Simulation summary

PET-OMat-S (machine-learned potential) run on tetragonal MgCoGe [P4/nmm, tetragonal] finished: stiffness matrix element C44 = 35.74 GPa, VRH Poisson's ratio = 0.285, longitudinal sound velocity vl (polycrystalline) = 5.191 km s⁻¹, speed of sound (shear waves, polycrystal) = 2.846 km s⁻¹, Debye temperature ΘD from the average sound velocity = 377.8 K
PET-OMAD-S (machine-learned potential) run on rhombohedral InGa₅BP₇ [R3m, rhombohedral] finished: stiffness matrix element C44 = 39.72 GPa, VRH Poisson's ratio = 0.270, Vickers hardness predicted by an empirical model = 6.650 GPa, longitudinal sound velocity vl (polycrystalline) = 5.771 km s⁻¹, speed of sound (shear waves, polycrystal) = 3.239 km s⁻¹, Debye temperature ΘD from the average sound velocity = 398.5 K
PET-OMat-S (machine-learned potential) run on tetragonal MgMnSe₂ [P-4m2, tetragonal] finished: stiffness matrix element C44 = 19.05 GPa, VRH Poisson's ratio = 0.366, longitudinal sound velocity vl (polycrystalline) = 4.115 km s⁻¹, speed of sound (shear waves, polycrystal) = 1.894 km s⁻¹, Debye temperature ΘD from the average sound velocity = 213.8 K
PET-MAD-S 1.6 (machine-learned potential) run on tetragonal ZrMo₇ [P4/mmm, tetragonal] finished: stiffness matrix element C44 = 70.95 GPa, VRH Poisson's ratio = 0.290, longitudinal sound velocity vl (polycrystalline) = 5.421 km s⁻¹, speed of sound (shear waves, polycrystal) = 2.950 km s⁻¹, Debye temperature ΘD from the average sound velocity = 386.2 K
DFT-PBEsol run on cubic Cs₃RbI₄ [Im-3m, cubic] finished: stiffness matrix element C44 = 6.93 GPa, VRH Poisson's ratio = 0.247, longitudinal sound velocity vl (polycrystalline) = 2.267 km s⁻¹, speed of sound (shear waves, polycrystal) = 1.314 km s⁻¹, Debye temperature ΘD from the average sound velocity = 122.1 K
MACE-MPA-0 (machine-learned potential) run on trigonal MgZnMo₂As₄ [P-3m1, trigonal] (remark: doubtful: it relaxed to a cell whose proportions differ from the given one's by over 8%) finished: stiffness matrix element C44 = 41.86 GPa, VRH Poisson's ratio = 0.329, longitudinal sound velocity vl (polycrystalline) = 4.466 km s⁻¹, speed of sound (shear waves, polycrystal) = 2.256 km s⁻¹, Debye temperature ΘD from the average sound velocity = 287.6 K
MACE-MPA-0 (machine-learned potential) run on trigonal YSc₂Te₃ [P-3m1, trigonal] finished: stiffness matrix element C44 = 44.49 GPa, VRH Poisson's ratio = 0.319, longitudinal sound velocity vl (polycrystalline) = 3.940 km s⁻¹, speed of sound (shear waves, polycrystal) = 2.031 km s⁻¹, Debye temperature ΘD from the average sound velocity = 226.1 K
PET-OMat-S (machine-learned potential) run on tetragonal CrNi₄Au₃ [I4/mmm, tetragonal] finished: stiffness matrix element C44 = 83.59 GPa, VRH Poisson's ratio = 0.299, longitudinal sound velocity vl (polycrystalline) = 3.861 km s⁻¹, speed of sound (shear waves, polycrystal) = 2.068 km s⁻¹, Debye temperature ΘD from the average sound velocity = 288.2 K
DFT (LDA) run on rhombohedral CdHg₃S₃Te [R3m, rhombohedral] finished: stiffness matrix element C44 = 11.37 GPa, VRH Poisson's ratio = 0.401, longitudinal sound velocity vl (polycrystalline) = 3.295 km s⁻¹, speed of sound (shear waves, polycrystal) = 1.343 km s⁻¹, Debye temperature ΘD from the average sound velocity = 150.8 K
SevenNet-l3i5 (machine-learned potential) run on tetragonal SrCuO₂ [P4/mmm, tetragonal], on the lattice of SrAgO2 finished: stiffness matrix element C44 = 27.13 GPa, VRH Poisson's ratio = 0.208, longitudinal sound velocity vl (polycrystalline) = 4.511 km s⁻¹, speed of sound (shear waves, polycrystal) = 2.739 km s⁻¹, Debye temperature ΘD from the average sound velocity = 361.3 K
DFT-r2SCAN run on Rb2MnF4 [I4/mmm] finished: stiffness matrix element C44 = 12.13 GPa, maximum spin magnetic moment on a single atom = 4.612 μ_B, longitudinal sound velocity vl (polycrystalline) = 4.196 km s⁻¹
DFT-PBEsol run on rhombohedral RbIBr₂ (rubidium dibromoiodate) [R-3m, rhombohedral] finished: stiffness matrix element C44 = 0.03 GPa
MACE-MPA-0 (machine-learned potential) run on trigonal Fe₇GaAl₄ [P-3m1, trigonal] finished: stiffness matrix element C44 = 69.14 GPa, VRH Poisson's ratio = 0.278, longitudinal sound velocity vl (polycrystalline) = 6.287 km s⁻¹, speed of sound (shear waves, polycrystal) = 3.485 km s⁻¹, Debye temperature ΘD from the average sound velocity = 499.5 K
PET-MAD-S 1.6 (machine-learned potential) run on K2InBiI6 [R3] finished: stiffness matrix element C44 = 6.20 GPa, VRH Poisson's ratio = 0.363, longitudinal sound velocity vl (polycrystalline) = 2.087 km s⁻¹, speed of sound (shear waves, polycrystal) = 0.967 km s⁻¹, Debye temperature ΘD from the average sound velocity = 89.97 K
PET-OMat-S (machine-learned potential) run on tetragonal Fe₂Ni₉Cu [P4/mmm, tetragonal] finished: stiffness matrix element C44 = 130.2 GPa, VRH Poisson's ratio = 0.283, longitudinal sound velocity vl (polycrystalline) = 5.843 km s⁻¹, speed of sound (shear waves, polycrystal) = 3.216 km s⁻¹, Debye temperature ΘD from the average sound velocity = 480.1 K
PET-OMat-S (machine-learned potential) run on tetragonal HfRh [P4/mmm, tetragonal], on the lattice of TaRh finished: stiffness matrix element C44 = 53.07 GPa, VRH Poisson's ratio = 0.438, longitudinal sound velocity vl (polycrystalline) = 4.379 km s⁻¹, speed of sound (shear waves, polycrystal) = 1.454 km s⁻¹, Debye temperature ΘD from the average sound velocity = 195.7 K [expt.: unstrained HfRh (phase not stated): Debye temperature 270 K (calorimetric, annealed 3 h at 1600 C)]
PET-OMAD-S (machine-learned potential) run on tetragonal CdPbTe₂ [P4/mmm, tetragonal] finished: stiffness matrix element C44 = 11.24 GPa, VRH Poisson's ratio = 0.299, longitudinal sound velocity vl (polycrystalline) = 3.043 km s⁻¹, speed of sound (shear waves, polycrystal) = 1.628 km s⁻¹, Debye temperature ΘD from the average sound velocity = 173.6 K
MACE-MPA-0 (machine-learned potential) run on tetragonal MnCdGe₂As₄ [I-4, tetragonal] finished: stiffness matrix element C44 = 19.46 GPa, VRH Poisson's ratio = 0.362, longitudinal sound velocity vl (polycrystalline) = 3.784 km s⁻¹, speed of sound (shear waves, polycrystal) = 1.758 km s⁻¹, Debye temperature ΘD from the average sound velocity = 201.1 K
DFT-PBEsol run on cubic Cr₇Ni [Im-3m, cubic] (remark: doubtful) finished: stiffness matrix element C44 = 124.2 GPa, maximum spin magnetic moment on a single atom = 0.931 μ_B, VRH Poisson's ratio = 0.268, longitudinal sound velocity vl (polycrystalline) = 7.017 km s⁻¹, speed of sound (shear waves, polycrystal) = 3.949 km s⁻¹, Debye temperature ΘD from the average sound velocity = 584.6 K
MACE-MPA-0 (machine-learned potential) run on Sr2In6Sn [P-3m1] finished: stiffness matrix element C44 = 6.15 GPa, VRH Poisson's ratio = 0.424, longitudinal sound velocity vl (polycrystalline) = 2.421 km s⁻¹, speed of sound (shear waves, polycrystal) = 0.877 km s⁻¹, Debye temperature ΘD from the average sound velocity = 95.54 K
PET-OMAD-S (machine-learned potential) run on tetragonal CuZnHgBSe₄ [I-4, tetragonal] finished: stiffness matrix element C44 = 37.09 GPa, VRH Poisson's ratio = 0.322, longitudinal sound velocity vl (polycrystalline) = 4.059 km s⁻¹, speed of sound (shear waves, polycrystal) = 2.078 km s⁻¹, Debye temperature ΘD from the average sound velocity = 253.4 K
PET-OMat-S (machine-learned potential) run on rhombohedral ScAl₃N₄ [R3m, rhombohedral], on the lattice of GaAl3N4 finished: stiffness matrix element C44 = 44.70 GPa, VRH Poisson's ratio = 0.340, longitudinal sound velocity vl (polycrystalline) = 9.596 km s⁻¹, speed of sound (shear waves, polycrystal) = 4.727 km s⁻¹, Debye temperature ΘD from the average sound velocity = 712.1 K
MACE-MPA-0 (machine-learned potential) run on tetragonal Cu₂SiTe₄ [I-42m, tetragonal] finished: stiffness matrix element C44 = 9.82 GPa, VRH Poisson's ratio = 0.348, longitudinal sound velocity vl (polycrystalline) = 2.554 km s⁻¹, speed of sound (shear waves, polycrystal) = 1.234 km s⁻¹, Debye temperature ΘD from the average sound velocity = 135.5 K
SevenNet-0 (machine-learned potential) run on tetragonal BaLa₂PdO₅ [P4/mbm, tetragonal] finished: stiffness matrix element C44 = 36.66 GPa, VRH Poisson's ratio = 0.325, longitudinal sound velocity vl (polycrystalline) = 4.886 km s⁻¹, speed of sound (shear waves, polycrystal) = 2.487 km s⁻¹, Debye temperature ΘD from the average sound velocity = 329.5 K